[r2SCAN] TiTaSi₄ in P2/c, #13, +1.5% biaxial strain in the (100) plane: longest Ta bond length in the first coordination shell = 3.303 angstrom, out-of-plane strain normal to (100) = -0.664 %
[r2SCAN] Ir₁₀VTa in Imm2, #44, +3.6% biaxial strain in the (001) plane: longest Ta bond length in the first coordination shell = 2.915 angstrom, out-of-plane strain normal to (001) = -2.619 %
[r2SCAN] TaYO₄ in Cmc2₁, #36, -3% uniaxial strain along [001]: longest Ta bond length in the first coordination shell = 2.104 angstrom, mean ε_trans = 0.730 %
[r²SCAN+D3(BJ)] Ta3SBr7 in Cm, +3% uniaxial strain along [010]: longest Ta bond length in the first coordination shell = 2.892 angstrom, mean ε_trans = -0.702 %
[r²SCAN+D3(BJ)] TaSe5 in Cmcm, -0.5% biaxial strain in the (100) plane: longest Ta bond length in the first coordination shell = 2.673 angstrom, out-of-plane strain normal to (100) = 0.196 %
[r2SCAN] Ta2Ni5Pd5 in Pmmm: longest Ta bond length in the first coordination shell = 2.707 angstrom
[r2SCAN] NbTaTi₁₀ in C2/m, #12, +2.4% biaxial strain in the (001) plane: longest Ta bond length in the first coordination shell = 2.961 angstrom, out-of-plane strain normal to (001) = -3.938 %
[r2SCAN] NbTa₂ZrHfC₅ in Imm2, #44, -3% biaxial strain in the (001) plane: longest Ta bond length in the first coordination shell = 2.241 angstrom, out-of-plane strain normal to (001) = 1.774 %
[r2SCAN] Ta5Ag3 in C2/m, +1.6% biaxial strain in the (010) plane: longest Ta bond length in the first coordination shell = 3.451 angstrom, out-of-plane strain normal to (010) = -1.469 %
[HSE06] SrTaNO2 in Pmc21, +1% uniaxial strain along [010]: longest Ta bond length in the first coordination shell = 2.260 angstrom, mean ε_trans = -0.209 %
[r2SCAN] Ta₄HfC₃N in Cm, #8, -0.5% uniaxial strain along [100]: longest Ta bond length in the first coordination shell = 2.253 angstrom, mean ε_trans = 0.127 %
[r2SCAN] TaVCo2 in P21/m, at 8 GPa: longest Ta bond length in the first coordination shell = 3.222 angstrom, volume strain εV = -3.074 %
[r2SCAN] Sn2Ta2O7 in C2/m, +3% biaxial strain in the (001) plane: longest Ta bond length in the first coordination shell = 1.980 angstrom, out-of-plane strain normal to (001) = -2.903 %
[HSE06] SrTa2O6 in C2/m, +1.5% biaxial strain in the (100) plane: longest Ta bond length in the first coordination shell = 2.208 angstrom, out-of-plane strain normal to (100) = -0.977 %
[HSE06] VTaIn₆O₈ in Pmm2, #25: longest Ta bond length in the first coordination shell = 1.869 angstrom
[r2SCAN] Nb₇Ta₄ in P1̄, #2, at 9 GPa: longest Ta bond length in the first coordination shell = 2.843 angstrom, volume strain εV = -4.383 %
[r2SCAN] Al₇Co₂Nb₂Ta in Cm, #8, +0.75% uniaxial strain along [010]: longest Ta bond length in the first coordination shell = 2.890 angstrom, mean ε_trans = -0.135 %
[r²SCAN+D3(BJ)] SnTaHfSe₆ in Cm, #8, at 3 GPa: longest Ta bond length in the first coordination shell = 2.597 angstrom, volume strain εV = -7.221 %
[r2SCAN] Ta₅ZrB₆ in C2/m, #12, +2% biaxial strain in the (001) plane: longest Ta bond length in the first coordination shell = 2.358 angstrom, out-of-plane strain normal to (001) = -1.221 %
[r2SCAN] Ta3Ru3Pd2 in Pmmm, -0.75% biaxial strain in the (100) plane: longest Ta bond length in the first coordination shell = 2.939 angstrom, out-of-plane strain normal to (100) = 0.725 %
[HSE06] LaTaO4 in Pbca, -2.4% biaxial strain in the (001) plane: longest Ta bond length in the first coordination shell = 2.024 angstrom, out-of-plane strain normal to (001) = 2.625 %
[HSE06] LaTaN2O in Fmmm, -0.75% biaxial strain in the (001) plane: longest Ta bond length in the first coordination shell = 2.070 angstrom, out-of-plane strain normal to (001) = 0.436 %
[r2SCAN] W₈Ta₂Hf in C2/m, #12, +1.5% uniaxial strain along [001]: longest Ta bond length in the first coordination shell = 3.257 angstrom, mean ε_trans = -0.456 %
[PBEsol] TaRhCoPt in Pmmm, -1% uniaxial strain along [001]: longest Ta bond length in the first coordination shell = 2.708 angstrom, mean ε_trans = 0.334 %